Q: What does PBEsol give for HfTeH<sub>2</sub> (No. 160)?
A: The elastic constant C44 is 46.51 GPa, the Poisson's ratio (Hill average) is 0.228, the longitudinal speed of sound in a polycrystal is 4.447 km/s, the transverse speed of sound in a polycrystal is 2.640 km/s and the elastic Debye temperature is 367.2 K.

Q: What does PET-MAD-S 1.6 (machine-learned potential) give for SnSSe (No. 24)?
A: The volume is 30.0 Å³ per atom.

Q: What does PBEsol give for MnNi3S4 (P-43m) (-1.5% biaxial strain in the (110) plane) (remark: without LO-TO splitting)?
A: The top optical phonon is 445 cm⁻¹.

Q: What does r2SCAN give for In5NP2As2 (R3m) (-2.4% biaxial strain in the (0001) plane)?
A: The energy relative to the unstrained cell is 12.59 meV/atom and the mean in-plane stress, positive in tension is -3.516 GPa.

Task: estimate the LDA result for TiAl (titanium monoaluminide) (No. 123).
Answer: density of states within about 0.2 eV of the Fermi level 0.946 states/eV per atom

Task: estimate the PBEsol result for Al3NP2 (Imm2).
Answer: shear modulus (Hill average) 57.46 GPa, Young's modulus (Hill average) 146.7 GPa, Poisson's ratio (Hill average) 0.277, Vickers hardness (empirical estimate) 8.677 GPa and longitudinal speed of sound in a polycrystal 8.395 km/s

Q: What does PBEsol give for CsYIn2I6 (R3)?
A: The volume is 46.7 Å³ per atom.

Task: estimate the SevenNet-l3i5 (machine-learned potential) result for YCuOSe (P4/nmm).
Answer: bulk modulus 86 GPa

Q: What does r2SCAN give for CdZnSe<sub>2</sub> (No. 160) ((0001) in-plane biaxial strain of -2%)?
A: The strain normal to the (0001) plane is 1.483 %.

Q: What does PET-MAD-S 1.6 (machine-learned potential) give for Rb<sub>2</sub>AsF<sub>5</sub> (No. 107)?
A: The bulk modulus is 21 GPa.

Q: What does r²SCAN+rVV10+SOC give for ScHfZr<sub>3</sub> (No. 8) ((001) in-plane biaxial strain of +1.6%)?
A: The density of states within about 0.2 eV of the Fermi level is 1.435 states/eV per atom.

Task: estimate the PBEsol result for A15 V<sub>3</sub>Au ((110) in-plane biaxial strain of -0.8%) (remark: without LO-TO splitting).
Answer: top optical phonon 247 cm⁻¹

Q: What does r2SCAN give for BaSrAu<sub>4</sub> (No. 191)?
A: The volume is 26.9 Å³ per atom.

Q: What does r2SCAN give for CsBeBrCl<sub>2</sub> (No. 9) (-1.2% axial strain in the [100] direction)?
A: The energy relative to the unstrained cell is 0.270 meV/atom and the uniaxial stress, positive in tension is -0.239 GPa.

Task: estimate the PET-OMat-S (machine-learned potential) result for CaIrCoSi<sub>2</sub> (No. 119) (remark: without LO-TO splitting).
Answer: top optical phonon 413 cm⁻¹

Q: What does HISS+SOC give for Ti<sub>3</sub>Zr (No. 187) (lattice parameters set to Sc<sub>3</sub>Zr values)?
A: The calculated band gap is 0.00 eV.
Experiment gives unstrained Ti0.75Zr0.25 (alloy, α (hcp), P63/mmc) a band gap of 0 eV (a metal, no gap).

Q: What does PBEsol give for MgZn<sub>2</sub>Te<sub>3</sub> (No. 36)?
A: The volume is 29.7 Å³ per atom.

Task: estimate the PBEsol result for YLu<sub>3</sub>C<sub>2</sub>F<sub>4</sub> (No. 8) (remark: doubtful).
Answer: hole mass (harmonic mean over directions) 0.917 m_e

Q: What does LDA give for IrGe2 (Fm-3m)?
A: The energy of formation is -0.18 eV per atom.

Task: estimate the MVS result for Hf<sub>4</sub>Ge<sub>4</sub>SeS<sub>3</sub> (No. 107) (remark: doubtful).
Answer: density of states within about 0.4 eV of the Fermi level 0.071 states/eV per atom

Task: estimate the HSE06 result for Mo<sub>2</sub>Sn<sub>3</sub>Pb (No. 42).
Answer: density of states within about 0.2 eV of the Fermi level 0.277 states/eV per atom

Task: estimate the r²SCAN+SOC result for PtPdCuSn (No. 119).
Answer: energy of formation -0.37 eV per atom

Task: estimate the PET-OMAD-S (machine-learned potential) result for Al3NPAs (P3m1) (remark: without LO-TO splitting).
Answer: top optical phonon 673 cm⁻¹

Task: estimate the PBEsol result for Y<sub>2</sub>H<sub>2</sub>O<sub>2</sub>SeS (No. 6) (remark: doubtful).
Answer: hole mass (harmonic mean over directions) 0.896 m_e

Task: estimate the HSE06 result for Cu6SnWSe7S (R3m).
Answer: energy of mixing from Cu6SnWSe8 and Cu6SnWS8 in the F-43m structure 7.733 meV/atom

Q: What does PBEsol give for IrClBr<sub>3</sub> (No. 9)?
A: The net moment is 0.00 μB per atom.

Task: estimate the PET-OMAD-S (machine-learned potential) result for Nb<sub>2</sub>VMo (No. 5).
Answer: volume 15.8 Å³ per atom

Task: estimate the PBEsol result for δ-tungsten mononitride ((10-10) in-plane biaxial strain of +1%).
Answer: lowest optical phonon at the zone centre (negative if imaginary) 455.7 cm⁻¹

Q: What does AM05 give for Sc<sub>3</sub>Se<sub>2</sub>S<sub>2</sub> (No. 12) (remark: doubtful: it includes the strain energy of another functional's geometry)?
A: The energy of formation is -1.82 eV per atom.

Task: estimate the PET-OMAD-S (machine-learned potential) result for Y<sub>2</sub>Ir<sub>2</sub>In (No. 71) (biaxially strained by +3% in the (100) plane, cell otherwise fixed) (remark: without LO-TO splitting).
Answer: top optical phonon 168 cm⁻¹

Task: estimate the r2SCAN result for Cd<sub>3</sub>ZnSe<sub>4</sub> (No. 115).
Answer: density 5.480 g/cm³, mean distance to the nearest neighbour 2.587 Å, lattice constant a 4.237 Å, lattice constant c 12.13 Å and mean distance from the Se site to its 4 nearest neighbours 2.607 Å

Q: What does vdW-DF2 give for PdSn<sub>2</sub> (No. 225)?
A: The bulk modulus is 53 GPa.